With DD-RSH-CAM, we obtain for Zn on C's site in 4H-SiC [P63mc] (on the 2b site with 4 Si neighbours at a mean 1.88 Å) a closest zinc–silicon distance, charge state -2 of 2.11 Å and a zinc displacement from the lattice site in the -2 charge state of 0.01 Å. Calculations on an interstitial zinc atom in beta-molybdenum disilicide [No. 180] with HSE06 (remark: the guest may have taken a host atom's site; this charge state isn't settled) yield a closest zinc–silicon distance, charge state -2 of 2.24 Å.